1. C10H8Br2Fe (No. 4): r²SCAN+rVV10 centroid of the occupied Br 4p PDOS (E_VBM = 0) -3.28 eV
2. CoLi2O8W2 (No. 2): r²SCAN+U effective electron mass at 11° to the [101] direction 3.9 m₀, effective mass of electrons (10° from the normal to the a–c plane) 6.6 m₀, effective electron mass at 7° to the [10−1] direction 31 m₀